Calculated properties

compound, case, theory, remark, result
solid Cu2(C6H8)(hfac)2 (C6H8 has SMILES C=CC#CCC), "molecular crystal, space group Aea2, 4 formula units per primitive cell, an ordered model of a disordered crystal", rev-vdW-DF2, this method missed its lab check on differences between like compounds; this functional's sublimation energies depend on the pseudopotentials, static sublimation energy (no vibrations) 139.2 kJ/mol; sublimation enthalpy at 298 K (estimated as the static energy minus 2RT) 134.2 kJ/mol; energy to separate the crystal into unrelaxed molecules 149.4 kJ/mol; energy change of a free molecule on relaxing from its shape in the crystal -10.3 kJ/mol
solid Ti(C11H19O4)2(NMe2)2 (C11H19O4 has SMILES CC(C)(C)OC(=O)C=C([O-])OC(C)(C)C), "molecular crystal, sp. gr. P-1, Z(primitive) = 4", r²SCAN+rVV10//rev-vdW-DF2, the same calculation in rev-vdW-DF2 missed its lab check on differences between like compounds, static sublimation energy (no vibrations) 144.9 kJ/mol; sublimation enthalpy at 298 K (estimated as the static energy minus 2RT) 139.9 kJ/mol
solid In(acac)(Me)2, "molecular crystal, sp. gr. P-1, Z(primitive) = 2", r²SCAN-D4//rev-vdW-DF2, the same calculation in rev-vdW-DF2 missed its lab check on differences between like compounds, static sublimation energy (no vibrations) 97.1 kJ/mol; sublimation enthalpy at 298 K 90.8 kJ/mol; D4 dispersion part of the static sublimation energy 46.7 kJ/mol
solid Sn(C7H11N2)2 (C7H11N2 has SMILES CN(C)Cc1ccc[n-]1), "molecular crystal, sp. gr. P21/c, Z(primitive) = 4", r²SCAN-D4//rev-vdW-DF2, the same calculation in rev-vdW-DF2 missed its lab check on differences between like compounds, static sublimation energy (no vibrations) 121.6 kJ/mol; sublimation enthalpy at 298 K (estimated as the static energy minus 2RT) 116.6 kJ/mol; D4 dispersion part of the static sublimation energy 71.9 kJ/mol